Simulation summary

- LiBiSeTe (Pmn2₁), (100) slab, film 6.7 angstroms in thickness: rev-vdW-DF2 ionization potential (IP) 5.1 eV
- TiPtSi₂ (Pmn2₁): LDA DOS within ~0.2 eV of EF 0.380 states/eV per atom
- FeGa (Pm3̄m): r²SCAN net magnetization 1.1 Bohr magnetons per atom
- ordered MnSi₀.₅Ge₀.₅ (P2₁): PBE smallest interatomic separation 2.298 Å
- RhO₂ (P4₂/mnm), (100) slab, film 11.2 angstroms in thickness: PBEsol γ_surf 1.8 J m⁻²
- rock-salt ScN (Fm-3m), Hf substituting for Sc, 1 in 16: LDA DOS within ~0.4 eV of EF 0.069 states/eV per atom
- ordered Sn₀.₇₅Ge₀.₂₅O (P2₁), ultrathin sheet, 2L: revTPSS (remark: doubtful) ionization potential (IP) 4.7 eV
- MnS (I-4m2), neutral N interstitial, 32-atom cell: HSE06 computed occupied-unoccupied gap 0.833 eV, net μ_spin per cell 1 Bohr magnetons, maximum site-projected spin moment 4.252 Bohr magnetons
- alpha-cristobalite SiO₂, (001) slab, film 8.8 angstroms in thickness: PBE (remark: doubtful: it includes the strain energy of another functional's geometry) γ_surf 2.0 J m⁻²; vs experiment: SiO2 (phase not stated): mean surface energy 0.287 J/m² (surface free energy in vacuo)
- PtSn4 (Ccce), (001) surface, 9.6 Å film: PBE DOS within ~0.2 eV of EF 0.539 states/eV per atom
- Cs₂Te (Pnma), (001) slab, film 17.1 angstroms in thickness: PBEsol ionization potential (IP) 3.1 eV; vs experiment: Cs2Te (Pnma): ionisation energy 3.5 eV (photoemission threshold, Eg + Ea)
- PtPBr (P3m1): PBE+D3(BJ) VRH shear modulus G 16.30 GPa, VRH Young's modulus 42.48 GPa, elastic constant C11 117.4 GPa, elastic constant C12 42.04 GPa, elastic constant C13 22.75 GPa, elastic constant C33 23.56 GPa